Calculated properties

compound & symmetry & case & method & remark & result \\
\hline
ordered ZnTe$_{0.5}$Se$_{0.5}$ & P3m1 & electron self-trapping & r²SCAN+rVV10 & no self-trapped carrier was found & trapping energy 0.00 eV \\
Al1 Cu1 Mg2 Se4 & I$\bar{4}$2m & small hole polaron & r²SCAN & - & trapping energy 0.07 eV; level above valence band 0.24 eV; distortion energy 0.17 eV \\
CdZn4Se5 & I-4m2 & self-trapped hole & r²SCAN & no self-trapped carrier was found & trapping energy 0.00 eV \\
Al14 Ca11 O32 & C2 & electron self-trapping & r²SCAN & no self-trapped carrier was found & trapping energy 0.00 eV \\
Bi1 K1 S2 & R$\bar{3}$m & electron self-trapping & r²SCAN+rVV10 & no self-trapped carrier was found & trapping energy 0.00 eV \\
Cu1 O1 Sb1 Se2 Sr1 & P2$_{1}$/m & electron self-trapping & r²SCAN & no self-trapped carrier was found & trapping energy 0.00 eV \\
β-BeO & - & small hole polaron & r²SCAN & - & trapping energy 0.71 eV; level above valence band 2.76 eV; distortion energy 2.05 eV; hopping barrier 0.34 eV \\
F1 O3 Sc1 Te1 & Pnna & electron self-trapping & r²SCAN & - & trapping energy 0.76 eV; level below conduction band 3.09 eV; distortion energy 2.33 eV; hopping barrier 0.37 eV \\